Computed values

formula, system, theory, remark, E_elec(S = 3/2) − E_elec(S = 5/2) [eV]
gaseous Mo(C4H6)⁻, "sextet, anion of: (butadiene)molybdenum", B2GP-PLYP-D3(BJ)//ωB97X-D3(BJ), a ground state's spin is unsure, -0.22
gaseous Fe(iPr-amd), "name: (N,N'-diisopropylacetamidinato)iron", PBE0-D3(BJ)//ωB97X-D3(BJ), "the quartet is spin-contaminated, so the true gap may differ much; a ground state's spin is unsure", 0.31
gaseous Mo(C2H4)⁺, "sextet, cation of: (ethylene)molybdenum", PBE0-D3(BJ)//ωB97X-D3(BJ), -, 0.53
gaseous FeBr2⁺, "sextet, cation of: iron dibromide", PBE0-D3(BJ)//ωB97X-D3(BJ), "the quartet is spin-contaminated, so the true gap may differ much", 0.72
gaseous Mo(NCMe)⁻, "sextet, anion of: (acetonitrile)molybdenum", B2GP-PLYP-D3(BJ)//ωB97X-D3(BJ), "the quartet is spin-contaminated, so the true gap may differ much; a ground state's spin is unsure", 0.01
gaseous FeS2⁻, "sextet, anion of: iron disulfide", ωB97M-V//ωB97X-D3(BJ), "the quartet is spin-contaminated, so the true gap may differ much", 0.30
gaseous FeF, name: iron monofluoride, r2SCAN-D4//ωB97X-D3(BJ), "the quartet is spin-contaminated, so the true gap may differ much; a ground state's spin is unsure", 0.31
gaseous MoMeCl⁻, "sextet, anion of: chloro(methyl)molybdenum", B2GP-PLYP-D3(BJ)//ωB97X-D3(BJ), -, 0.61
gaseous OsBr2⁺, "sextet, cation of: osmium dibromide", r2SCAN-D4//ωB97X-D3(BJ), -, 0.20
gaseous Fe(OH), name: hydroxoiron, PBE0-D3(BJ)//ωB97X-D3(BJ), "the quartet is spin-contaminated, so the true gap may differ much; a ground state's spin is unsure", 0.25
gaseous CoS2, name: cobalt disulfide, PBE0-D3(BJ)//ωB97X-D3(BJ), "the quartet is spin-contaminated, so the true gap may differ much; a ground state's spin is unsure", 0.03
gaseous WMe, name: methyltungsten, r2SCAN-D4//ωB97X-D3(BJ), -, 0.63